DFT results

- a-As27S30Se43: r2SCAN+rVV10 (remark: a learned potential made the glass) high-frequency dielectric constant ε∞ 7.02, static relative permittivity 9.25
- a-Ge12Sb11Se5Te72: r2SCAN+rVV10 (remark: a learned potential made the glass) mass density (ρ) 5.615 g cm⁻³, Young's modulus (Y) 20.793 GPa, mean coordination 2.518, avg. bond length 2.771 angstrom, ΔE_form 0.047 eV per atom
- amorphous Sb19Si18Te63: r2SCAN+rVV10 (remark: a learned potential made the glass) harmonic lattice specific heat CV at 500 K 0.225 kJ/(kg K), harmonic lattice specific heat CV at 600 K 0.227 kJ/(kg K)
- a-O0.6Ga0.4, silicon-for-gallium substitution (Si_Ga): hybrid DFT (HSE06) (remark: this method failed its lab check; a learned potential made the glass; only 3 of 6 sites gave a value; often metastable) standard deviation over sites of the +1/-1 transition level above the valence band edge 0.27 eV
- a-Si0.69Ca0.31OxNy (N/(N+O) = 0.5): r2SCAN+rVV10 (remark: a learned potential made the glass) high-frequency dielectric constant ε∞ 3.31, static relative permittivity 9.36
- a-Al0.87Si0.13O1.565: r2SCAN+rVV10 (remark: a learned potential made the glass; this method failed its lab check; its conductivities tend to be low) Allen–Feldman thermal conductivity κAF at 300 K 1.41 W m⁻¹ K⁻¹, thermal diffusivity at 300 K 0.592 mm²/s
- a-Hf0.59Ta0.41O2.205: r2SCAN+rVV10 (remark: a learned potential made the glass) harmonic lattice specific heat CV at 500 K 0.330 kJ/(kg K), harmonic lattice specific heat CV at 600 K 0.341 kJ/(kg K)
- a-Si0.63La0.37OxNy (N/(N+O) = 0.6): r2SCAN+rVV10 (remark: a learned potential made the glass) high-frequency dielectric constant ε∞ 4.27, static relative permittivity 15.7